Computed values

- polar o-ZrO₂ with 6.25% of the cations replaced by Y and 1.56% of the O sites left vacant as compensation, (001)-oriented film at +3% biaxial strain, single Zr₃₀Y₂O₆₃ special quasirandom structure, lowest unconstrained polarization-switching path found for 32 formula units: r2SCAN+rVV10 (remark: not checked against measurements; the path passes a structure below both polar states; its saddle is one of uniform reversal) switching barrier 15.4 meV per formula unit